Simulation summary

crystal	space group	system	method	isotropic ¹³C hyperfine coupling a [MHz]	axial ¹³C hyperfine coupling b (A∥ = a + 2b) [MHz]	net spin on the atom (in its Voronoi cell) [electrons]	net s spin on the atom (in its PAW sphere) [electrons]	net p spin on the atom (in its PAW sphere) [electrons]
cubic C	Fd-3m	substitutional zinc, charge 0, spin 1, about C2v symmetry, nucleus: C with 4 C at 1.53 to 1.55 Å, 4.53 Å from the atom with the most spin, mean of 4 alike	HSE06	5.46	1.15	0.015	0.002	0.010